Simulation summary

α-cristobalite SiO2(101) with 4.9 single silanols per nm², band of the O-H stretch of weakly hydrogen-bonded OH bonded to Si (the higher in wavenumber of 2 such; 2 modes per cell) at the reacting site before the step O-H* + Hf(MeCp)2Me(OMe) → O-Hf(MeCp)2(OMe)* + CH4, 1.6 nm² cell / r2SCAN+rVV10 (remark: not checked against measurements) / surface-normal component of the infrared intensity per cell: 8.9 km/mol